Simulation summary

Calculations on Rb2Ra2O3 (C2/m) with hybrid DFT (HSE06) yield a formation energy of -1.7 eV/atom.
Calculations on Sr2CaRuS6 (I4/m) with DFT (r2SCAN) yield a formation energy of -1.4 eV/atom.